Calculated properties

With SCAN+rVV10, we obtain for a neutral Se interstitial in Cd8S3Se5 (space group P3m1) (48-atom cell, from the pure elements) (remark: doubtful: it includes the strain energy of another functional's geometry) a defect formation energy of 1.31 eV.
With HSE, we obtain for a (1 0 0)-oriented YNi2Zn4 surface (space group No. 139) (thickness t = 9.5 Å) a theoretical band gap E_g of 0.00 eV.